Computed values

- triclinic CaMgTl2BrCl5 [P1]: GAM direction-averaged optical dielectric constant 3.546, static refractive index n(0) averaged over directions 1.883
- monoclinic BeZnS2 [Cm]: r2SCAN+D3(BJ)-ATM direction-averaged optical dielectric constant 5.219, static refractive index n(0) averaged over directions 2.284